compound, space group, case, functional, remark, result, experimental value
Ba2SrO6, I4/mmm, -, r2SCAN+rVV10, -, magnetic moment 0.00 Bohr magnetons per atom, -
NbBi4Y7Ca4S8(01-11) slab, P3m1, -, DFT-r2SCAN, "on the Ca2Y3Bi2S4 side of (01−11), next to Nb", activation barrier E_a for H2(ads) dissociation calculated with the r2SCAN functional 0.34 eV; r2SCAN transition-state energy for H2 dissociation -0.02 eV, -
Bi2Ga6Rh8Ba, Immm, -, DFT-r2SCAN, -, magnetic moment 0.00 Bohr magnetons per atom, -
VTiO3, R3c, -, r2SCAN+U, -, calculated density 4.69 g/cm3; E_compound − E_competing phases 16 meV/atom, -
Co5Nb4Sb5, I-4, -, DFT-HSE06, -, theoretical E_g 1.49 eV, -
ZnInAl2AsSe4, P1, N on Se's site, "r2SCAN+rVV10, against HSE06's band edges", -, ionisation energy of the defect's deepest level with respect to the closer band edge 0.52 eV; nitrogen acceptor ionization energy 0.52 eV, -
Y4SiTe4, I4/m, face: (0 0 1), DFT-r2SCAN, -, weighted surface energy γ̄ (Wulff shape) 0.48 J/m²; fractional area of the dominant set of symmetry-equivalent faces on the Wulff polyhedron 40 %; Wulff shape flatness 1.6; crystal elongation from the Wulff construction 1; Wulff crystal sphericity 0.87; energy of formation of a 5 nm nanocrystal -1.240 eV atom⁻¹, -
Li8GeO6(10-10) slab, P6_3cm, -, DFT-r2SCAN, "on (10−10), C next to Li, H to Li and O", kinetic barrier to dissociative adsorption of CH4 gas with the r2SCAN meta-GGA 0.73 eV; activation barrier E_a for CH4(ads) dissociation calculated with the r2SCAN functional 0.88 eV; r2SCAN transition-state energy for CH4 dissociation 0.73 eV, -
PdPtCdSn, Cmcm, (101) surface, DFT-PBEsol, -, electron work function 4.47 eV, -
MgCl2, P42/mnm, -, DFT-r2SCAN, -, theoretical E_g 5.54 eV, MgCl2 (R-3m): band gap 9.2 eV
GeSi4As, R-3m, -, r2SCAN+D4, -, shear modulus of elasticity 39 GPa; modulus of elasticity 94 GPa, -
V7Nb7SnSiO32, P1, -, r2SCAN+U, the magnetic order is undecided, magnetic moment 0.00 Bohr magnetons per atom, -
Ti8C7, P4_332, -, DFT-r2SCAN, -, magnetic moment 0.00 Bohr magnetons per atom, -
Ba2GeSi3, Pnma, -, DFT-r2SCAN, -, calculated density 4.02 g/cm3; E_compound − E_competing phases 7 meV/atom; cohesion energy 4.15 eV atom⁻¹, -
CsCl-type BaTe, -, -, r2SCAN+rVV10, -, shear modulus of elasticity 19 GPa; modulus of elasticity 48 GPa, -
ZnPt4(100) slab, I4/m, -, DFT-r2SCAN, -, electron work function 5.16 eV, -